We ran DFT (LDA) on Li5PTe [P4/mmm] (on the lattice of Li5PSe) and found that its B0 is 59 GPa.

When Ir5Cu [P4/mmm] is calculated with SevenNet-l3i5 (machine-learned potential), the B0 is 304 GPa.

When Hf6Ga2C [P4/mmm] is calculated with DFT-r2SCAN, the B0 is 136 GPa.

When Y2Pt3PdAl2 [P3m1] is calculated with MACE-MPA-0 (machine-learned potential), the B0 is 112 GPa.

We ran DFT-PBEsol on ZrNb4 [C2/m] and found that its B0 is 156 GPa.

When cobalt monoboride [Pnma] is calculated with PET-OMat-S (machine-learned potential), the B0 is 294 GPa.

We ran DFT-HSE06 on CuGaSiTe4 [I-4] (at the lattice parameters of CuInSiTe4) and found that its B0 is 26 GPa.

When Zr5Si2C3 [R-3m] is calculated with PET-MAD-S 1.6 (machine-learned potential), the B0 is 157 GPa.

When C7H6IN3O4S2 [P1] is calculated with r2SCAN+D3(BJ), the B0 is 19 GPa.

We ran EAM (force field) on PtAgCu2 [Pmm2] and found that its B0 is 144 GPa.

When TaMoW2 [Fm-3m] is calculated with vdW-DF2, the B0 is 235 GPa.

We ran DFT-PBEsol on Ba2PBr [R-3m] and found that its B0 is 30 GPa.

When W6PtAl [Pm-3] is calculated with DFT-PBEsol, the B0 is 300 GPa.

We ran DFT-PBEsol on ScNi2Cd [Fm-3m] (at the lattice parameters of ScPd2Cd) and found that its B0 is 63 GPa.

When sodium tetraselenophosphate [Pmn21] (at the lattice parameters of Ag3PSe4) is calculated with PET-MAD-S 1.6 (machine-learned potential), the B0 is 25 GPa.

We ran CHGNet 0.3.0 (machine-learned potential) on lanthanum zirconate [C2/m] and found that its B0 is 98 GPa. In experiments on La2Zr2O7 (pyrochlore, Fd-3m), the bulk modulus is 171 GPa (298 K, value for fully dense material, ultrasonic pulse-echo).